{"compound": "the reaction CH3CHCH* → CH3CCH* + H* on Co/Si-terminated CoSi2(110)", "method": "harmonic transition-state theory on rev-vdW-DF2", "remark": "this method missed its lab check on barriers", "log10(k_1/s⁻¹), forward step, T = 200 °C": 5.6, "log10(k_1/s⁻¹), forward step, T = 300 °C": 6.8, "log10(k_1/s⁻¹), forward step, T = 400 °C": 7.7, "log10 of the reverse rate constant in s⁻¹ at 300 °C, per site at unit coverages": 7.4}
{"compound": "elementary step *SiN → *N + *Si on Ru(0001)", "method": "harmonic transition-state theory on rev-vdW-DF2", "remark": "this method missed its lab check on barriers", "log10(k_1/s⁻¹), forward step, T = 200 °C": 9.0, "log10(k_1/s⁻¹), forward step, T = 300 °C": 9.6, "log10(k_1/s⁻¹), forward step, T = 400 °C": 10.1, "log10 of the reverse rate constant in s⁻¹ at 300 °C, per site at unit coverages": 5.3}
{"compound": "surface decomposition of SiH2CH2CHCH2* to SiHCH2CHCH2* + H* on the Si termination of NiSi2(111)", "method": "harmonic transition-state theory on r2SCAN+rVV10//rev-vdW-DF2", "remark": "the same calculation in rev-vdW-DF2 missed its lab check on barriers; the saddle is mainly another motion than the bond's breaking", "log10(k_1/s⁻¹), forward step, T = 200 °C": 5.4, "log10(k_1/s⁻¹), forward step, T = 300 °C": 6.7, "log10(k_1/s⁻¹), forward step, T = 400 °C": 7.6, "log10 of the reverse rate constant in s⁻¹ at 300 °C, per site at unit coverages": 3.9}
{"compound": "the reaction PF2* → PF* + F* on Si-terminated tetragonal MoSi2(112)", "method": "harmonic transition-state theory on r2SCAN+rVV10//rev-vdW-DF2", "remark": "the same calculation in rev-vdW-DF2 missed its lab check on barriers", "log10(k_1/s⁻¹), forward step, T = 200 °C": 4.3, "log10(k_1/s⁻¹), forward step, T = 300 °C": 5.7, "log10(k_1/s⁻¹), forward step, T = 400 °C": 6.7, "log10 of the reverse rate constant in s⁻¹ at 300 °C, per site at unit coverages": -7.8}